Computed values

| compound | space group | case | theory | remark | result |
|---|---|---|---|---|---|
| gas-phase reaction SiH3(OH) → SiH3 + OH | - | - | a collision-limit estimate on ωB97M-V//PBE0-D3(BJ) | not checked against measurements | maximum possible log10 k∞ at 200 °C, k∞ in s⁻¹ -39.2; maximum possible log10 k∞ at 300 °C, k∞ in s⁻¹ -29.3; maximum possible log10 k∞ at 400 °C, k∞ in s⁻¹ -22.4 |
| the gas-phase dissociative ionization e⁻ + AsHCl2 → AsHCl + Cl⁺ + 2 e⁻ | - | - | ωB97M-V//ωB97X-D3(BJ) | not checked against measurements | thermodynamic energy threshold E<sub>thr</sub> at 0 K 16.14 eV |
| gas-phase reaction SiMe3(NHSiMe3) + HF → SiMe3F + SiMe3(NH2) | - | - | transition-state theory on r2SCAN-D4//PBE0-D3(BJ) | not checked against measurements; the barrier from the reactants' complex may be much higher | log10 k<sub>eff</sub> (s⁻¹) per molecule at 100 Pa co-reactant pressure and 200 °C -1.9; log10 k<sub>eff</sub> (s⁻¹) per molecule at 100 Pa co-reactant pressure and 300 °C -1.2; log10 k<sub>eff</sub> (s⁻¹) per molecule at 100 Pa co-reactant pressure and 400 °C -0.7 |
| gas-phase electron-impact dissociative ionization e + PdBr<sub>2</sub> → PdBr⁺ + Br + 2e | - | - | r2SCAN-D4//ωB97X-D3(BJ) | not checked against measurements; includes a large, rough spin-orbit shift | thermodynamic energy threshold E<sub>thr</sub> at 0 K 11.32 eV |
| zinc-blende GeSi | - | interstitial F (F<sub>i</sub>), an ordered alloy, charge 0, spin 1/2, about Cs symmetry, nucleus: Si with 4 Ge at 2.38 to 2.40 Å, 5.51 Å from the atom with the most spin, mean of 2 alike | r2SCAN on HSE06 geometries | this charge is never the stable one; the isotropic part lacks core polarization | isotropic part of the ²⁹Si hyperfine tensor -33.1 MHz; ²⁹Si dipolar hyperfine coupling T (A∥ = a<sub>iso</sub> + 2T) -2.54 MHz |
| β-Ga<sub>2</sub>O<sub>3</sub> | C2/m | H-H pair (H<sub>i</sub>–H<sub>i</sub>), charge 0, atom: O with 3 Ga at 1.83 to 1.94 Å, 1.9 Å from the defect | r2SCAN ΔSCF | such values missed their lab check | O 1s binding energy shift with respect to the corresponding site in the pristine bulk -0.12 eV; O 1s binding energy minus its site-averaged value in the defect-free lattice -0.35 eV; initial-state term of ΔE<sub>B</sub>(O 1s) (defective minus perfect crystal, same site) -0.13 eV; final-state relaxation contribution to the O 1s BE shift from the perfect-lattice value at the same site 0.01 eV |
| aqueous In-O scission with HF as the etching species (InF<sub>2</sub>(H<sub>2</sub>O)-OIn(OH)<sub>2</sub>(H<sub>2</sub>O) cluster for In<sub>2</sub>O<sub>3</sub>) | - | 3 further explicit waters, etchant at 1 mol/L, a path on which the metal first binds the new group | r2SCAN-D4/SMD//B3LYP-D4 | this method missed its lab check; the metal has fewer neighbors than in many solids, so may react far more easily than its film; the metal may hold too few waters; ωB97M-V's barriers on metals are below measured ones; forms with a further bridge, which can be much lower, were left out | Δ‡G at 25 °C (greatest increase from the reactants or any preceding local minimum) 45.6 kJ mol⁻¹; log10 of the reaction rate per bond in 1/s from the Eyring equation at 25 °C with 1 M etchant 4.8 |
| one iron atom on an unsupported, defect-free monolayer of InSe | - | - | RPBE on r2SCAN+rVV10 geometries | the same calculation in r2SCAN+rVV10 missed its lab check | −ΔE<sub>ads</sub> at the most stable site, relative to the free atom 2.17 eV |
| monoclinic O<sub>2</sub>Zr | - | oxygen divacancy (VO–VO), charge +1, spin 1/2, on the O site with 4 Zr at a mean 2.21 Å and the O site with 3 Zr at a mean 2.09 Å, about C1 symmetry, nucleus: O with 4 Zr at 2.12 to 2.34 Å, 4.43 Å from the atom with the most spin | HSE06 hybrid DFT | - | p contribution to the site's PAW-sphere spin magnetisation 0.014 electrons |
| second intermediate in the aqueous oxidation of the Si-Ge bond of SiH(GeH3)(OH)-GeH3 (a cluster model of SiGe) by peracetic acid | - | 3 further explicit waters, etchant at 1 mol/L, multistep oxidation; at this point: adduct | B3LYP-D4/C-PCM | - | r(Si–Ge_leaving) 2.387 Å |
| cubic Mo | Im-3m | freestanding 0.46-nm-thick (111)-oriented thin film, 5 atomic layers | PBEsol on rescaled r2SCAN geometries | this method missed its lab check on elements' work functions | electron work function 3.95 eV |
| BH<sub>2</sub>* → BH* + H* on Ir(111) | - | - | harmonic transition-state theory on r2SCAN+rVV10//rev-vdW-DF2 | the same calculation in rev-vdW-DF2 missed its lab check on barriers | log₁₀ of the forward rate constant k<sub>f</sub> (s⁻¹) at 200 °C 12.8; log₁₀ of the forward rate constant k<sub>f</sub> (s⁻¹) at 300 °C 12.9; log₁₀ of the forward rate constant k<sub>f</sub> (s⁻¹) at 400 °C 12.9; log10 of the backward rate constant in site⁻¹ s⁻¹ at 300 °C and unit coverages 9.4 |
| gas-phase dissociative ionization e⁻ + GaMe3(PMe3) → GaMe2(PMe3)⁺ + CH3 + 2 e⁻ | - | - | PBE0-D3(BJ)//ωB97X-D3(BJ) | not checked against measurements | thermodynamic energy threshold E<sub>thr</sub> at 0 K 7.75 eV |
| amorphous multicomponent oxide with In, Ga and Zn cations in a mole ratio of 2:1:1 | - | In atom (bonded to 5 O at 2.05 to 2.29 Å), defect-free, quenched sample 3 | HSE06 on r2SCAN geometries | such values missed their lab check, which had only other elements; a learned potential made the glass | C_Q(¹¹⁵In) 181 MHz |
| cubic AlPt | P2<sub>1</sub>3 | freestanding 1.69-nm-thick (111)-oriented thin film, 24 atomic layers, unlike faces with the top one Pt-terminated and cut 0.87 Å above the next Al layer, 300 K, current along [1-21] | r2SCAN meta-GGA | not checked against measurements | Sharvin conductance per unit width 4.21 G₀/nm; area-normalized ballistic conductance 0.193 ×10¹⁵ S/m²; conductance per unit cross section relative to bulk in the ballistic limit 0.963; electrical conductivity normalized to the bulk value for the same constant relaxation time 0.505 |
| hexagonal NaTl | P6<sub>3</sub>/mmc | r2SCAN structure | r2SCAN with spin–orbit coupling | its Fermi surface is small, so slight doping could change this greatly | a-axis ρ₀λ figure of merit in the constant-mean-free-path approximation 179 ×10⁻¹⁶ Ω m²; ρλ along the c axis at constant λ 590 ×10⁻¹⁶ Ω m²; resistivity × mean free path (constant MFP, based on direction-averaged conductivity) 233 ×10⁻¹⁶ Ω m² |